1. Cs4CuAgAs2 in C2/m, #12: PET-MAD-S 1.6 (machine-learned potential) polycrystalline transverse sound velocity 1.206 km/s, elastic-constant Debye temperature T$_D$ 121.6 K